DFT results

1. Sr4CuNi3Ge2Si2 (#42): MACE-MPA-0 (machine-learned potential) bulk modulus 28 GPa
2. ScIn4N5 (#8): GGA-PBEsol bulk modulus 138 GPa
3. Ge7C (#215): GGA-PBEsol bulk modulus 84 GPa
4. Y9Zn2Ga (#65): r²SCAN bulk modulus 47 GPa
5. Sr2CoPtO6 (#87): MACE-MPA-0 (machine-learned potential) (remark: doubtful: it relaxed to a cell whose proportions differ from the given one's by over 8%) bulk modulus 111 GPa
6. YScTi2V2Ir4 (#21): r²SCAN bulk modulus 173 GPa
7. Ag3Cu (#129): SevenNet-0 (machine-learned potential) bulk modulus 94 GPa
8. Ag9Cu (P4/mmm): GGA-PBEsol bulk modulus 123 GPa